## zinc-blende BeS, +2% biaxial strain in the (001) plane, other dimensions held
PBEsol results
mean electron effective mass: 0.37 m_e